PBEsol on HSE06 geometries predicts that B replacing Ga complexed with Cd replacing Ga (BGa–CdGa) in GaN (charge 0, spin 1/2, about C1 symmetry, nucleus: Ga with 4 N at 1.93 to 2.00 Å, 4.39 Å from the atom with the most spin) has a CQ(⁶⁹Ga) of 7.87 MHz and an atomic spin population (Voronoi partitioning) of 0.008 electrons.